Computed values

- trigonal intermetallic ScTa$_{6}$Nb$_{2}$ (P-3m1), uniaxial [11-20] strain of +2%: GGA-PBEsol electronic density of states near the Fermi level (within about 0.2 eV) 1.249 states/eV per atom, strain energy E$_{s}$ 2.693 meV per atom, uniaxial stress (+ tensile, − compressive) 2.526 GPa
- monoclinic intermetallic La$_{4}$Ru$_{4}$AlGa (C2), (100) plane strained biaxially by +1.2%: r²SCAN electronic density of states near the Fermi level (within about 0.2 eV) 0.436 states/eV per atom, strain energy E$_{s}$ 1.770 meV per atom, ⟨σ$_{∥}$⟩ (tension positive) 1.133 GPa
- cubic intermetallic DyAgCu$_{4}$ (F-43m): OFR2 electronic density of states near the Fermi level (within about 0.2 eV) 1.395 states/eV per atom, spin polarization near E$_{F}$ -57.18 %, maximum local spin moment 4.560 μB
- tetragonal intermetallic Ru$_{3}$RhNiAl$_{5}$ (P4mm): HSE (remark: doubtful) electronic density of states near the Fermi level (within about 0.2 eV) 0.265 states/eV per atom
- Pd3Ag2Bi (Cmmm), on the lattice of Pd3Ag2Sn: LDA electronic density of states near the Fermi level (within about 0.2 eV) 0.461 states/eV per atom
- tetragonal intermetallic CoNiAl$_{2}$ (P4/mmm): HSE electronic density of states near the Fermi level (within about 0.2 eV) 0.229 states/eV per atom, average v$_{F}$ 8.420 10⁵ m/s
- tetragonal Ti$_{2}$Cr$_{2}$N$_{3}$ (titanium chromium nitride) (I4/mmm), +6.75% shear, axes [110] and [001]: MS-PBEl electronic density of states near the Fermi level (within about 0.2 eV) 0.601 states/eV per atom
- orthorhombic intermetallic SrAuSn$_{2}$ (Cmcm): GGA-PBEsol electronic density of states near the Fermi level (within about 0.2 eV) 0.350 states/eV per atom
- tetragonal Ta$_{4}$N$_{5}$ (tantalum nitride) (I4/m): LAK electronic density of states near the Fermi level (within about 0.2 eV) 0.160 states/eV per atom
- rhombohedral TiSe$_{2}$ (titanium selenide) (R-3m), at 2 GPa: rev-vdW-DF2 electronic density of states near the Fermi level (within about 0.2 eV) 0.343 states/eV per atom, average v$_{F}$ 4.024 10⁵ m/s
- cubic Cs$_{2}$CuTlF$_{6}$ (cesium copper thallium fluoride) (Fm-3m), lattice parameters set to Rb$_{2}$CuTlF$_{6}$ values: r²SCAN electronic density of states near the Fermi level (within about 0.2 eV) 0.344 states/eV per atom, spin polarization near E$_{F}$ -62.53 %, maximum local spin moment 0.553 μB
- monoclinic intermetallic Pt$_{2}$CuAl (P2/m): v2-sregTM electronic density of states near the Fermi level (within about 0.2 eV) 0.488 states/eV per atom, average v$_{F}$ 5.066 10⁵ m/s
- Fe2Pd2Ni3 (C2/m): r²SCAN electronic density of states near the Fermi level (within about 0.2 eV) 0.798 states/eV per atom, spin polarization near E$_{F}$ -67.35 %, maximum local spin moment 3.291 μB
- rhombohedral intermetallic BaLa$_{2}$Ir (R-3m), (0001) plane strained biaxially by +0.5%: GGA-PBEsol electronic density of states near the Fermi level (within about 0.2 eV) 0.912 states/eV per atom, strain energy E$_{s}$ 0.420 meV per atom, ⟨σ$_{∥}$⟩ (tension positive) 0.306 GPa
- tetragonal intermetallic Cr$_{3}$Pt$_{4}$ (I4/mmm): GGA-PBEsol electronic density of states near the Fermi level (within about 0.2 eV) 1.037 states/eV per atom
- cubic intermetallic MgAu$_{2}$Ga (Fm-3m): MS1 electronic density of states near the Fermi level (within about 0.2 eV) 0.269 states/eV per atom, average v$_{F}$ 11.76 10⁵ m/s
- trigonal Cs$_{2}$MoI$_{6}$ (cesium molybdenum iodide) (P-3m1): PBEsol+U electronic density of states near the Fermi level (within about 0.2 eV) 0.515 states/eV per atom, spin polarization near E$_{F}$ 99.98 %, maximum local spin moment 1.532 μB
- MgHf2N (R-3m), started as R-3m: WC electronic density of states near the Fermi level (within about 0.2 eV) 0.635 states/eV per atom, average v$_{F}$ 3.423 10⁵ m/s
- MgSiBi2 (P4/mmm): optB88-vdW electronic density of states near the Fermi level (within about 0.2 eV) 0.527 states/eV per atom, average v$_{F}$ 8.860 10⁵ m/s
- orthorhombic LuRu$_{2}$GaC (lutetium ruthenium gallium carbide) (Cmcm): GGA-PBEsol electronic density of states near the Fermi level (within about 0.2 eV) 0.467 states/eV per atom
- monoclinic Zr$_{4}$RuSi$_{4}$ (zirconium ruthenium silicide) (C2/m): AM05 electronic density of states near the Fermi level (within about 0.2 eV) 0.477 states/eV per atom
- tetragonal intermetallic Sc$_{5}$Co$_{4}$In (P4/mmm): mBEEF (remark: doubtful) electronic density of states near the Fermi level (within about 0.2 eV) 0.388 states/eV per atom, spin polarization near E$_{F}$ 12.71 %
- W2TiSiC4 (P3m1): OFR2 electronic density of states near the Fermi level (within about 0.2 eV) 0.468 states/eV per atom
- Hf2Ir2Co2InPb (P-4m2): LDA electronic density of states near the Fermi level (within about 0.2 eV) 0.774 states/eV per atom, spin polarization near E$_{F}$ -26.40 %, maximum local spin moment 0.989 μB